Calculated properties

BiGaCr2S6 (P21/m); r2SCAN meta-GGA; E_f -0.84 eV per atom
BaCaHfZrO6 (F-43m); r2SCAN meta-GGA; average Ba Bader charge 1.57 e; average Ca Bader charge 1.67 e; average Hf Bader charge 2.69 e; average Zr Bader charge 2.66 e; average O Bader charge -1.43 e
Zr3Al (I4/mmm); r2SCAN meta-GGA; resistivity × MFP, worst axis 24.3 ×10⁻¹⁶ Ω m²
BaUO2(PO4)F (P21/c); r2SCAN meta-GGA; number of electrons in occupied 5p states per Ba atom 5.9; occupied Ba 5p band centre relative to the VBM -10.05 eV; number of electrons in occupied 6d states per U atom 1.6; occupied U 6d band centre relative to the VBM -3.48 eV; number of electrons in occupied 5f states per U atom 2.6; occupied U 5f band centre relative to the VBM -1.78 eV